Simulation summary

Compound, Space group, Case, Theory, Remark, Result
Pt4Ir3, Imm2, -, DFT-r2SCAN, -, electronic density of states near the Fermi level (within about 0.2 eV) 1.360 states/eV per atom
BiY4Sb3, Cmmm, -, LAK, -, electronic density of states near the Fermi level (within about 0.2 eV) 0.116 states/eV per atom
Mo2Ti2Nb3, R-3m, -, optB88-vdW, -, electronic density of states near the Fermi level (within about 0.2 eV) 1.178 states/eV per atom
SnTaTi2, P4_2/mmc, -, DFT (LDA), -, electronic density of states near the Fermi level (within about 0.2 eV) 1.685 states/eV per atom
MnPd5, Cmmm, -, DFT (LDA), -, electronic density of states near the Fermi level (within about 0.2 eV) 1.191 states/eV per atom; spin polarization P close to the Fermi level 10.88 %; maximum atom-resolved spin moment 3.990 Bohr magnetons
W2ZrSeS5, Cm, constrained to the ZrHf2SeS5 lattice, rev-vdW-DF2, -, electronic density of states near the Fermi level (within about 0.2 eV) 0.749 states/eV per atom
FeAgCo4, Pmm2, -, DFT (LDA), -, electronic density of states near the Fermi level (within about 0.2 eV) 1.011 states/eV per atom; spin polarization P close to the Fermi level -66.13 %; G_VRH 86.12 GPa; Young's modulus E in the Hill approximation 227.9 GPa; maximum atom-resolved spin moment 2.549 Bohr magnetons; magnetocrystalline anisotropy K per atom (K > 0 for an easy axis) 0.033 meV per atom
La5PSb4, I4/mmm, "biaxial ε_∥ = +1.2%, (001) plane", DFT-PBEsol, -, electronic density of states near the Fermi level (within about 0.2 eV) 0.131 states/eV per atom; E(ε) − E(0) 4.303 meV per atom; mean in-plane stress σ_∥ (positive = tensile) 1.765 GPa
Ag2IrBr6, Fm-3m, -, DFT-r2SCAN, -, electronic density of states near the Fermi level (within about 0.2 eV) 0.702 states/eV per atom
Hf2NbSe2Te4, P3m1, constrained to the NbMo2Se2Te4 lattice, PBEsol+SOC, -, electronic density of states near the Fermi level (within about 0.2 eV) 0.783 states/eV per atom
L12 Ni3Sn, Pm-3m, "+1% biaxial strain in the (001) plane, other dimensions held", DFT-HSE06, "doubtful: the average over energy may be far from the value at the Fermi level itself, and can even change the other way", electronic density of states near the Fermi level (within about 0.2 eV) 0.388 states/eV per atom
Ag2CuIn2, C2/m, -, DFT-r2SCAN, -, electronic density of states near the Fermi level (within about 0.2 eV) 0.272 states/eV per atom